Computed values

Within r2SCAN+rVV10, amorphous La61Al39 oxide (remark: a learned potential made the glass) is found to have an amorphous limit of thermal conductivity (Cahill–Pohl) at room temperature of 0.81 W m-1 K-1, a glass-limit thermal conductivity from Cahill's formula for T ≫ ΘD of 0.89 W m-1 K-1, a speed of sound (longitudinal) of 4.85 km s⁻¹ and a S-wave velocity of 2.42 km s⁻¹.

Within r2SCAN+rVV10, a-Ge28S33Se39 (remark: a learned potential made the glass; this method failed its lab check; its conductivities tend to be low) is found to have an Allen-Feldman thermal conductivity at 100 K of 0.122 W m-1 K-1, an Allen-Feldman thermal conductivity at 150 K of 0.132 W m-1 K-1, an Allen-Feldman thermal conductivity at 200 K of 0.137 W m-1 K-1, an Allen-Feldman thermal conductivity at 250 K of 0.140 W m-1 K-1, an Allen-Feldman thermal conductivity at 400 K of 0.143 W m-1 K-1 and an Allen-Feldman thermal conductivity at 500 K of 0.144 W m-1 K-1.

a-B–C–N–H (37 at.% B, 27 at.% C, 31 at.% N and 5 at.% H, ρ = 2.925 g/cm³) was studied in r2SCAN+rVV10 (remark: a learned potential made the glass; the glass is under strong stress; this method failed its lab check; its conductivities tend to be low), where its thermal conductivity at room temperature from Allen-Feldman theory equals 1.98 W m-1 K-1 and its thermal diffusivity (300 K) equals 0.855 mm²/s.

Within r2SCAN+rVV10, a-Si0.56Mg0.32Y0.12O1.62 (remark: a learned potential made the glass; this method failed its lab check; its conductivities tend to be low) is found to have a thermal conductivity at room temperature from Allen-Feldman theory of 0.899 W m-1 K-1 and a thermal diffusivity (300 K) of 0.428 mm²/s.

amorphous Zr54Ta24Ti22 oxide was studied in r2SCAN+rVV10 (remark: a learned potential made the glass), where its mass density ρm equals 5.85 g/cm3.

Interstitial Cl in amorphous TeO2 (mean over sites) was studied in DFT-HSE06 (remark: this method failed its lab check; a learned potential made the glass; only 3 of 6 sites gave a value), where its U_eff (q = 0) equals -1.05 eV.

Within r2SCAN+rVV10, amorphous Hf78Ta22 oxide (remark: a learned potential made the glass; this method failed its lab check; its conductivities tend to be low) is found to have an Allen-Feldman thermal conductivity at 600 K of 0.961 W m-1 K-1.

Within r2SCAN+rVV10, a-As31Ge13Se56 (remark: a learned potential made the glass) is found to have a mass density ρm of 4.33 g/cm3.

Within r2SCAN+rVV10, a-Ge34Se26Te40 (remark: a learned potential made the glass; this method failed its lab check; its conductivities tend to be low) is found to have a thermal conductivity at room temperature from Allen-Feldman theory of 0.135 W m-1 K-1 and a thermal diffusivity (300 K) of 0.110 mm²/s.

a-Si0.67B0.26Al0.07O1.835 was studied in r2SCAN+rVV10 (remark: a learned potential made the glass), where its dens. equals 2.193 g/cm3, its modulus of elasticity in tension equals 57.218 GPa, its average cation coordination equals 3.736, its bond length (mean) equals 1.575 angstrom and its formation energy relative to the pure elements equals -2.873 eV/atom.

a-Ge42P8Se31Te19 was studied in r2SCAN+rVV10 (remark: a learned potential made the glass; its conductivities tend to be high), where its amorphous limit of thermal conductivity (Cahill–Pohl) at room temperature equals 0.33 W m-1 K-1, its glass-limit thermal conductivity from Cahill's formula for T ≫ ΘD equals 0.34 W m-1 K-1, its speed of sound (longitudinal) equals 2.68 km s⁻¹ and its S-wave velocity equals 1.47 km s⁻¹.

amorphous Fe70Co20B10 was studied in DFT-r2SCAN (remark: a learned potential made the glass; some cells are partly ordered), where its harmonic cV at 100 K equals 0.239 J g⁻¹ K⁻¹, its harmonic cV at 150 K equals 0.331 J g⁻¹ K⁻¹, its harmonic cV at 200 K equals 0.381 J g⁻¹ K⁻¹, its harmonic cV at 250 K equals 0.411 J g⁻¹ K⁻¹, its harmonic cV at room temperature equals 0.429 J g⁻¹ K⁻¹ and its harmonic cV at 400 K equals 0.450 J g⁻¹ K⁻¹.

Within DFT-r2SCAN, a-Hf0.65Si0.22Y0.13O1.935 (remark: a learned potential made the glass) is found to have a static relative permittivity εr of 14.661.

Within DFT-r2SCAN, amorphous Fe70Si20P5Zr5 (remark: a learned potential made the glass; this method failed its lab check) is found to have a vibrational contribution to the thermal conductivity at room temperature of 0.84 W m-1 K-1.

a-Ge7Sb38Te55 was studied in DFT-r2SCAN (remark: a learned potential made the glass), where its static relative permittivity εr equals 50.848.

Within r2SCAN+rVV10, amorphous La54Hf46 oxynitride with 33% N (remark: a learned potential made the glass; this method failed its lab check; its conductivities tend to be low) is found to have an Allen-Feldman thermal conductivity at 600 K of 0.813 W m-1 K-1.

Pb on Si's site in amorphous Si3N4 was studied in DFT-HSE06 (remark: this method missed its lab check in oxides; a learned potential made the glass; only 2 of 6 sites gave a value), where its std. dev. over sites, vertical level vs. VBM, +1 → 0 equals 0.54 eV.

amorphous As31Se69 was studied in r2SCAN+rVV10 (remark: a learned potential made the glass; this method failed its lab check; its conductivities tend to be low), where its Allen-Feldman thermal conductivity at 100 K equals 0.134 W m-1 K-1, its Allen-Feldman thermal conductivity at 150 K equals 0.142 W m-1 K-1, its Allen-Feldman thermal conductivity at 200 K equals 0.146 W m-1 K-1, its Allen-Feldman thermal conductivity at 250 K equals 0.147 W m-1 K-1, its Allen-Feldman thermal conductivity at 400 K equals 0.150 W m-1 K-1 and its Allen-Feldman thermal conductivity at 500 K equals 0.150 W m-1 K-1.

Within r2SCAN+rVV10, a-Ge31Sb33Se36 (remark: a learned potential made the glass) is found to have a harmonic cV at 500 K of 0.270 J g⁻¹ K⁻¹ and a harmonic cV at 600 K of 0.271 J g⁻¹ K⁻¹.

a-Sb5Se95 was studied in r2SCAN with HSE06's shift (remark: a learned potential made the glass; this method failed a lab check: Tauc gap, between like materials), where its calculated Tauc gap equals 1.445 eV.

amorphous Ti55N25Si20 was studied in DFT-r2SCAN (remark: a learned potential made the glass), where its harmonic cV at 100 K equals 0.233 J g⁻¹ K⁻¹, its harmonic cV at 150 K equals 0.370 J g⁻¹ K⁻¹, its harmonic cV at 200 K equals 0.465 J g⁻¹ K⁻¹, its harmonic cV at 250 K equals 0.528 J g⁻¹ K⁻¹, its harmonic cV at room temperature equals 0.571 J g⁻¹ K⁻¹ and its harmonic cV at 400 K equals 0.621 J g⁻¹ K⁻¹.

amorphous Ti69Bi31 oxide was studied in r2SCAN+rVV10 (remark: a learned potential made the glass), where its mass density ρm equals 5.75 g/cm3.

Within r2SCAN+rVV10, a-Ag21Ge44Te35 (remark: a learned potential made the glass; this method failed its lab check; its conductivities tend to be low) is found to have a thermal conductivity at room temperature from Allen-Feldman theory of 0.196 W m-1 K-1 and a thermal diffusivity (300 K) of 0.129 mm²/s.

amorphous La50Hf36Bi14 oxide was studied in r2SCAN+rVV10 (remark: a learned potential made the glass; this method failed its lab check; its conductivities tend to be low), where its thermal conductivity at room temperature from Allen-Feldman theory equals 0.687 W m-1 K-1 and its thermal diffusivity (300 K) equals 0.314 mm²/s.